First-principles data

With r2SCAN + spin-orbit coupling, we obtain for p-type transport in tetragonal chalcocite (Cu2S) (remark: The undoped crystal's own electrons and holes change the coefficient by 10 μV/K or more up to 10¹⁹ per cm³ at 900 K, and the second set's often at heavier doping and lower temperature too. Those values, of which some even have their sign reversed, hang on the gap, and on giving electrons and holes the same relaxation time. r2SCAN usually makes a gap too narrow. HSE06 gives these bands a gap of 1.73 eV) a S (900 K, doping 1e+18 cm⁻³) of -114 μV/K, a S (900 K, doping 1e+19 cm⁻³) of 586 μV/K, a S (900 K, doping 1e+20 cm⁻³) of 432 μV/K and a S (900 K, doping 1e+21 cm⁻³) of 236 μV/K.

With r2SCAN, we obtain for Bi6ZrO8(PO4)2 in C2 an optical dielectric constant of 4.68, a vibrational part of the static dielectric constant of 32.6, a RI of 2.16, a birefringence δ of 0.123, a normal-incidence reflectance below the band gap of 0.135 and an optical polarizability of 47.0 Å³ per formula unit.